{"compound": "CrFeSiGe", "space_group": "P4/nmm, No. 129", "system": "periodic 1/1 multilayer", "method": "MS-PBEl", "DOS near E_F (about ±0.4 eV) [states/eV per atom]": 0.718, "DOS spin polarization near E_F [%]": -73.20, "largest atomic spin magnetic moment [μB]": 1.852}
{"compound": "TiNi2SiGe", "space_group": "I4mm", "system": "1 + 1 superlattice", "method": "r²SCAN", "calculated band gap [eV]": 0.00}
{"compound": "Co4Al3Si (cobalt aluminum silicide)", "space_group": "P4/mmm, No. 123", "method": "LDA", "remark": "doubtful: it includes the strain energy of another functional's geometry", "formation energy from the elements [eV/atom]": -0.65}
{"compound": "YLuNi4Sb2 (yttrium lutetium nickel antimonide)", "space_group": "P-6m2, No. 187", "system": "periodic 1/1 multilayer", "method": "MS-PBEl", "calculated band gap [eV]": 0.00}
{"compound": "CrGeO2", "space_group": "R-3m, No. 166", "method": "PBEsol", "largest atomic spin magnetic moment [μB]": 2.751}
{"compound": "Zr4FeCo", "space_group": "I422", "method": "r²SCAN", "average volume per atom [A^3/atom]": 18.5}
{"compound": "CaO2 (calcium oxide)", "space_group": "I4/mmm, No. 139", "method": "OFR2", "formation energy from the elements [eV/atom]": -2.02, "experimental value": "formation enthalpy = -659.4 kJ/mol, or -2.278 eV/atom (298 K)"}
{"compound": "VZnAlGa intermetallic", "space_group": "I-4m2, No. 119", "system": "periodic 3/3 multilayer", "method": "PBEsol", "average volume per atom [A^3/atom]": 14.0}
{"compound": "NbSeS", "space_group": "R3m, No. 160", "system": "periodic 2/2 multilayer", "method": "HSE12", "calculated band gap [eV]": 0.00}
{"compound": "NiPtO4 (nickel platinum oxide)", "space_group": "P-3m1, No. 164", "system": "periodic 1/1 multilayer", "method": "rVV10", "formation energy from the elements [eV/atom]": -0.65}
{"compound": "ScInN2", "space_group": "Cmmm", "system": "1 + 1 superlattice", "method": "evGW@r2SCAN", "median optical transition energy E_med [eV]": 6.800}
{"compound": "Ba2Ag2BiSb (barium silver bismuth antimonide)", "space_group": "P-6m2, No. 187", "system": "periodic 1/1 multilayer", "method": "PET-MAD-S 1.6 (machine-learned potential)", "average volume per atom [A^3/atom]": 32.5}
{"compound": "PtZnO2", "space_group": "R-3m", "method": "RPA@r2SCAN", "formation energy from the elements [eV/atom]": -0.83}
{"compound": "InCu intermetallic", "space_group": "P63/mmc, No. 194", "method": "PET-OMAD-S (machine-learned potential)", "formation energy from the elements [eV/atom]": 0.04}
{"compound": "CeS2 (cerium sulfide)", "space_group": "Fm-3m, No. 225", "method": "B3PW91", "lowest photon energy hν with α ≥ 10 μm⁻¹ [eV]": 2.369, "reflectance R at λ = 589 nm [%]": 35.80, "real part of the complex refractive index at 589 nm": 3.979, "extinction coefficient k at 589 nm": 0.003, "real part of the complex refractive index at 193 nm": 1.815, "extinction coefficient k at 193 nm": 0.927}
{"compound": "Th2CuAgAsPO2", "space_group": "Pm, No. 6", "system": "periodic 2/2 multilayer", "method": "r²SCAN", "formation energy from the elements [eV/atom]": -2.10}
{"compound": "Pd3Pt3Cu4 intermetallic", "space_group": "P2/m, No. 10", "system": "periodic 1/1 multilayer", "method": "HSE06", "DOS near E_F (about ±0.4 eV) [states/eV per atom]": 0.562}
{"compound": "Zr2Fe", "space_group": "I4/mmm", "method": "LDA", "formation energy from the elements [eV/atom]": -0.16}
{"compound": "TaIrRhZn intermetallic", "space_group": "I-4m2, No. 119", "method": "r²SCAN", "formation energy from the elements [eV/atom]": -0.66}
{"compound": "SnAsSe3", "system": "isolated sheet, bilayer, 180° twist, Se above subsurface Se", "method": "r2SCAN+D3(BJ)", "vacuum work function [eV]": 5.12}
{"compound": "ordered Cr2As0.5P0.5", "space_group": "P4/mmm, No. 123", "system": "periodic 1/1 multilayer", "method": "PET-OMat-S (machine-learned potential)", "remark": "not the ground state", "formation energy from the elements [eV/atom]": 0.06}
{"compound": "La4MgAgPb2 intermetallic", "space_group": "P4/nmm, No. 129", "system": "periodic 2/2 multilayer", "method": "PET-MAD-S 1.6 (machine-learned potential)", "remark": "doubtful: it relaxed to a cell whose proportions differ from the given one's by over 8%", "formation energy from the elements [eV/atom]": -0.50}
{"compound": "BaAuGa intermetallic", "space_group": "Pnma, No. 62", "method": "r²SCAN", "calculated band gap [eV]": 0.00}
{"compound": "Ti3Au intermetallic", "space_group": "P4/mmm, No. 123", "method": "SCAN", "DOS near E_F (about ±0.4 eV) [states/eV per atom]": 0.951}
{"compound": "Nb3Rh intermetallic", "space_group": "Pm-3n, No. 223", "method": "r2SCAN-L", "remark": "doubtful: it includes the strain energy of another functional's geometry", "formation energy from the elements [eV/atom]": -0.27}
{"compound": "MoWIr2Co4 intermetallic", "space_group": "Amm2, No. 38", "system": "periodic 1/1 multilayer", "method": "PBEsol+DMFT", "largest long-lived d-shell local moment in the paramagnetic state [μB]": 0.374, "highest instantaneous on-site magnetic moment of the d electrons [μB]": 1.771, "m*/m_band": 1.525}
{"compound": "HfTiInAl intermetallic", "space_group": "P4mm, No. 99", "method": "PBEsol+DMFT", "largest long-lived d-shell local moment in the paramagnetic state [μB]": 0.371, "highest instantaneous on-site magnetic moment of the d electrons [μB]": 1.673, "m*/m_band": 1.229}
{"compound": "RhNi3 intermetallic", "space_group": "I4/mmm, No. 139", "method": "PBEsol", "formation energy from the elements [eV/atom]": 0.02}
{"compound": "In4PN2Sb", "space_group": "I-4, No. 82", "method": "MACE-MPA-0 (machine-learned potential)", "average volume per atom [A^3/atom]": 22.1}
{"compound": "BaMg2Sb2 (barium magnesium antimonide)", "space_group": "I4/mmm, No. 139", "method": "r2SCAN+D3(BJ)", "formation energy from the elements [eV/atom]": -0.92}
{"compound": "FeCo3Al2 intermetallic", "space_group": "P4/mmm, No. 123", "method": "PBEsol", "cell length a [Å]": 2.824, "c [Å]": 8.438, "calculated density [g/cm^3]": 7.072, "avg. NN distance r_NN [Å]": 2.429, "mean nearest-neighbour (NN) distance of iron for a coordination number of 8 [Å]": 2.409}
{"compound": "NaCuMnTe2 (sodium copper manganese telluride)", "space_group": "P3m1, No. 156", "method": "PBEsol+U+SOC", "magnetic moment [μ_B/atom]": 1.00}